DFT results

Task: estimate the r2SCAN meta-GGA result for SrInAlTe4 (I222).
Answer: bulk modulus 25 GPa

Task: estimate the r2SCAN meta-GGA result for Ti4AlN2 (Cmcm).
Answer: bulk modulus 185 GPa

Q: What does r2SCAN meta-GGA give for SrCu2GeS4 (P3_221)?
A: The density is 4.17 g/cm³, the energy above competing phases is -8 meV/atom and the cohesive energy is 4.09 eV/atom.
Experiment gives SrCu2GeS4 (trigonal) a density of 4.12 g/cm³ (calculated from X-ray cell).

Q: What does r²SCANh give for Zn2Ti3O8 (P6_3mc)?
A: The calculated band gap is 3.70 eV.

Q: What does r²SCAN+rVV10 give for LiGe (I41/a)?
A: The calculated band gap is 0.00 eV.

Task: estimate the HSE06 hybrid DFT result for NaAg15Ga16Se24S8 (P1).
Answer: calculated band gap 1.66 eV

Task: estimate the r2SCAN meta-GGA result for Sr4Mg3Au (P4/mmm).
Answer: magnetic moment 0.00 μB per atom

Task: estimate the r2SCAN meta-GGA result for ordered Mg0.25Cd0.5Zn0.25Se (I-4).
Answer: electronic permittivity by r2SCAN 5.77

Task: estimate the G0W0@r²SCAN result for InSbSe (Pnma).
Answer: calculated band gap by G0W0 1.20 eV

Q: What does r2SCAN meta-GGA give for Ag2AlBSe4 (I-4)?
A: The bulk modulus is 68 GPa.

Task: estimate the r2SCAN meta-GGA result for a neutral O vacancy in LiCa3SbO6 (R-3c).
Answer: change of the net moment by a vacancy 0.00 μB

Q: What does r2SCAN meta-GGA give for Eu2MnSi2O7 (P-42_1m)?
A: The formation energy is -3.00 eV per atom.